DFT results

We ran r2SCAN+U on potassium zinc vanadium oxide (K2ZnV2O7) (#113) and found that its G is 20 GPa and its Young's modulus E is 52 GPa.
We ran r2SCAN meta-GGA on hafnium zirconium niobium nitride (Hf3Zr2NbN6) (#12) and found that its G is 156 GPa and its Young's modulus E is 394 GPa.
We ran r2SCAN+rVV10 on ScSeBr (Pmmn) and found that its G is 21 GPa and its Young's modulus E is 50 GPa.
We ran r2SCAN meta-GGA on zirconium beryllium boride (Zr2BeB3) (#187) and found that its G is 191 GPa and its Young's modulus E is 439 GPa.